DFT results

We ran r2SCAN+rVV10 on Fm-3m Au(111) on I-42d CdSnAs2(110) (remark: this method failed a lab check: work of separation) and found that its work of interfacial separation is 1.23 J/m^2.